Simulation summary

crystal; symmetry; theory; ΔEf [eV per atom]
Cs2Pb2TeSe2; C2/m; r²SCAN+rVV10; -0.89
Rb3NaPu2Se6; C2/m; r²SCAN+rVV10; -1.58
LiGdMnO3; Cmcm; r²SCAN+U; -2.45
PtCuAg; P3m1; r²SCAN; -0.05
MgHf2Mo; P4/mmm; r²SCAN; -0.01
MoNiB; P21/m; r²SCAN; -0.37
Cs2ReI4Br2; C2/m; r²SCAN+rVV10; -0.98
YZn3As3; Ama2; r²SCAN; -0.68
Cu2Au3Al; Cmmm; r²SCAN; -0.19
Pb3CdF8; Pm-3m; r²SCAN; -2.53
Ca2Pd5Cu5; Pmmm; r²SCAN; -0.38
V2CoAl; I4/mmm; r²SCAN; -0.30
NaSmCoWO6; P21; r²SCAN+U; -2.53
La3BiPN; P21/m; r²SCAN+rVV10; -1.51
Ta5Nb2V; Pbam; r²SCAN; 0.01
Li2IBr; P3m1; r²SCAN+rVV10; -1.53
C22H18N4O6; P-1; r²SCAN+rVV10; -0.19
B2 TiPt; -; r²SCAN; -0.83
Y2RhGe; P21/m; r²SCAN; -0.92
Sr4Cu; Pm-3m; r²SCAN; 0.02
C14H15NO5; P-1; r²SCAN+rVV10; -0.32
Ra2YV3O8; Cmmm; r²SCAN+U; -2.85
PdIrSe4; P2/m; r²SCAN+rVV10; -0.35
AcRh3Sn2; P6/mmm; r²SCAN; -0.71